With optB88-vdW//rev-vdW-DF2, we obtain for the reaction MoCp(CO)2(NO)* → Mo(CO)2(NO)* + (Cp)* on Mo(321) precovered with 10.8 NH per nm² (supercell area of 1.67 nm²) (remark: the same calculation in rev-vdW-DF2 missed its lab check on clean surfaces' barriers; the barrier may be far too high, as the path may not begin at the reactant's lowest pose; only an estimate, as no saddle converged; it binds differently on the clean surface; the clean surface's value is doubtful) an energy of the transition state less that on the clean surface, both relative to the gas of 5.21 eV.

Calculations on the reaction HCOOH* → CHOH* + O* on Ru(0001) precovered with 1.3 dmbd per nm² (1.59 nm² cell, dmbd: 2,3-dimethylbutadiene) with rev-vdW-DF2 (remark: this method missed its lab check on clean surfaces' barriers; the clean surface's cell may differ in width) yield an energy of the transition state less that on the clean surface, both relative to the gas of 0.09 eV.

Calculations on the reaction Ir(EtCp)(chd)* → Ir(cyclo[C(CHCH3)CHCHCHCH])(chd)* + H* on Ir(111) precovered with 3.7 NH per nm² (1.61 nm² cell, chd: 1,3-cyclohexadiene) with RPBE//rev-vdW-DF2 (remark: the layer has a lower arrangement that the search missed; the search may have missed a lower arrangement of the layer; it binds differently on the clean surface) yield an energy of the transition state less that on the clean surface, both relative to the gas of 0.78 eV.

With optB88-vdW//rev-vdW-DF2, we obtain for the reaction SiHCl3* → SiHCl2* + Cl* on Si-terminated IrSi(011) (axes b < a < c) precovered with 2.5 CH2CHCH2 per nm² (supercell area of 1.57 nm²) (remark: the same calculation in rev-vdW-DF2 missed its lab check on clean surfaces' barriers; the barrier may be too high, as the path starts above the reactants' lowest state; the layer rearranges into a higher form than its reference, and a lower one may exist; the clean surface's value is doubtful; the saddle is mainly another motion than the bond's breaking; further bonds break past the saddle) an energy of the transition state less that on the clean surface, both relative to the gas of 0.52 eV.

Calculations on the dissociation of adsorbed RhF6 into adsorbed RhF5 and F on C2H5-precovered Rh(111) (5.0 C2H5 per nm²) (supercell area of 1.01 nm²) with rev-vdW-DF2 (remark: this method missed its lab check on clean surfaces' barriers; it binds differently on the clean surface) yield an energy of the transition state less that on the clean surface, both relative to the gas of 0.20 eV.

Calculations on the reaction CoH(PF3)4* → CoH(PF3)3* + PF3* on Co/Si-terminated CoSi(100) precovered with 3.8 I per nm² (supercell area of 1.56 nm²) with r2SCAN+rVV10//rev-vdW-DF2 (remark: the same calculation in rev-vdW-DF2 missed its lab check on clean surfaces' barriers; the search may have missed a lower arrangement of the layer; the slab's lower magnetic state isn't used; the clean surface's value is doubtful) yield an energy of the transition state less that on the clean surface, both relative to the gas of 1.04 eV.

Calculations on the reaction Ni(CH2CHCH2)(Cp)* → Ni(cyclo[CCHCHCHCH])(CH2CHCH2)* + H* on Ni/Si-terminated NiSi(111) precovered with 1.7 CH2CHCH2 per nm² (supercell area of 1.16 nm²) with optB88-vdW//rev-vdW-DF2 (remark: the same calculation in rev-vdW-DF2 missed its lab check on clean surfaces' barriers; the barrier may be far too high, as the path may not begin at the reactant's lowest pose; it binds differently on the clean surface) yield an energy of the transition state less that on the clean surface, both relative to the gas of -0.09 eV.

Calculations on the reaction MoI4* → MoI3* + I* on Si-terminated Mo3Si(110) precovered with 7.4 CH3 per nm² (1.35 nm² cell) with RPBE//rev-vdW-DF2 (remark: the layer has a lower arrangement that the search missed; the layer rearranges into a higher form than its reference, and a lower one may exist; only an estimate, as no saddle converged; it binds differently on the clean surface) yield an energy of the transition state less that on the clean surface, both relative to the gas of 3.69 eV.